First-principles data

| Formula | Symmetry | Method | Formation energy [eV per atom] |
|---|---|---|---|
| MgIr2Ga | P4/mmm | r2SCAN | -0.5 |
| Tl3YSb2S6 | C2/m, No. 12 | r2SCAN+rVV10 | -0.8 |
| Tm3Pt | Pnma | r2SCAN | -0.8 |
| MnCo7 | Fm-3m, No. 225 | r2SCAN | 0.0 |
| V6FePd | Pm-3, No. 200 | r2SCAN | -0.1 |
| LiTl3Sb2S6 | C2/m, No. 12 | r2SCAN | -0.5 |
| Pr3Zn11 | Immm, No. 71 | r2SCAN | -0.4 |
| Y2Ag3Al5 | Ibam, No. 72 | r2SCAN | -0.4 |
| Ba6La2Fe4O15 | Cc, No. 9 | r2SCAN+U | -2.7 |
| SrCr3(P2O7)2 | P2_1/c, No. 14 | r2SCAN+U | -2.5 |
| C7H15N3O6 | P1 | r2SCAN+rVV10 | -0.6 |
| CaScMg | P4/nmm, No. 129 | r2SCAN | 0.0 |
| Co4Cu | I4/m, No. 87 | r2SCAN | 0.1 |
| V(BF4)2 | C2/m, No. 12 | r2SCAN+U+rVV10 | -3.0 |
| BaMg2AgAu4 | R-3m, No. 166 | r2SCAN | -0.5 |
| NaUTiO5 | C2/c, No. 15 | r2SCAN+U | -3.1 |